Simulation summary

PBE0 gives tetragonal SrHfO3 (I4/mcm) a magnetization M of 0.00 μB/atom.
PBE gives orthorhombic NbVB (No. 69) a magnetization M of 0.00 μB/atom.
r2SCAN+U gives orthorhombic CoICl (No. 33) a magnetization M of 0.00 μB/atom.
r2SCAN gives hexagonal Lu5CuPb3 (No. 193) a magnetization M of 0.00 μB/atom.
r2SCANh gives orthorhombic Li5Lu5Mg2O12 (No. 51) a magnetization M of 0.00 μB/atom.
r2SCAN predicts that monoclinic TlBa2NbO6 (No. 12) has a magnetization M of 0.00 μB/atom.
PBE gives trigonal Ba2OsH6 (No. 164) a magnetization M of 0.00 μB/atom.
r2SCAN gives triclinic Na3Li4Cu2Cl11 (No. 2) (remark: the magnetic order is undecided) a magnetization M of 0.10 μB/atom.
r2SCAN predicts that rhombohedral Cs3AuSn4 (No. 160) has a magnetization M of 0.00 μB/atom.
r2SCAN gives orthorhombic K3FeO4 (No. 42) a magnetization M of 0.00 μB/atom.
r2SCAN predicts that MnSnS2 (P4/nmm) has a magnetization M of 0.00 μB/atom.
r2SCAN gives hexagonal NaPt6TlB2 (No. 191) a magnetization M of 0.00 μB/atom.
r2SCAN predicts that tetragonal SmAu4Sn2 (No. 139) (remark: 4f moments left out) has a magnetization M of 0.00 μB/atom.
r2SCAN predicts that WZ InP has a magnetization M of 0.00 μB/atom.
r2SCAN gives orthorhombic SrRhCu4 (No. 65) a magnetization M of 0.00 μB/atom.
r2SCAN+rVV10 predicts that monoclinic Rb2NaGdCl6 (No. 14) (remark: the magnetic order is undecided) has a magnetization M of 0.70 μB/atom.
r2SCAN+rVV10 gives rhombohedral KTi3Cl6 (No. 148) (remark: the magnetic order is undecided) a magnetization M of 0.00 μB/atom.
r2SCAN gives tetragonal LiOH (No. 129) a magnetization M of 0.00 μB/atom.
BEEF-vdW gives C14 VBe2 (P63/mmc) a magnetization M of 0.00 μB/atom.
r2SCAN gives orthorhombic TiB2 (No. 65) a magnetization M of 0.00 μB/atom.
r2SCAN+U predicts that Sr2NiTeO6 (Fm-3m) has a magnetization M of 0.00 μB/atom.
r2SCAN gives tetragonal NbMn4Al8 (No. 139) a magnetization M of 0.75 μB/atom.
r2SCAN predicts that orthorhombic ScNi2Ge (No. 63) has a magnetization M of 0.00 μB/atom.
r2SCAN gives hexagonal LuAgPb (No. 189) a magnetization M of 0.00 μB/atom.
r2SCAN+D4 gives cubic GeTe a magnetization M of 0.00 μB/atom.
r2SCAN gives cubic LiPaF6 (No. 225) a magnetization M of 0.00 μB/atom.
PBE gives orthorhombic Fe(OH)Cl (No. 26) a magnetization M of 0.00 μB/atom.
PBE predicts that NdMg3 (P63/mmc) (remark: 4f moments left out) has a magnetization M of 0.00 μB/atom.
r2SCAN+rVV10 predicts that gamma-Ag3SI has a magnetization M of 0.00 μB/atom.
r2SCAN predicts that trigonal Sr5Sm2O8 (No. 164) (remark: 4f moments left out) has a magnetization M of 0.00 μB/atom.
PBE gives cubic CuS (No. 225) a magnetization M of 0.00 μB/atom.
r2SCAN predicts that monoclinic Na2LiVH6 (No. 14) has a magnetization M of 0.00 μB/atom.